First-principles data

Calculations on ZnTe (space group F-43m) doped with 2.8×10²⁰ cm⁻³ Sb occupying 1.56% of the Te sublattice (non-SOC calculation, ordered array of charge-neutral dopants, undoped r2SCAN+rVV10 cell parameters) with LAK on r2SCAN geometries (remark: not checked against measurements; its carriers are neither clearly free nor bound) yield a shift of the conduction band edge on doping (aligned at the host's cores) of 0.027 eV, a spectral weight kept by the conduction band edge of 98 % and a share of the conduction band edge on Sb of 0.4 %.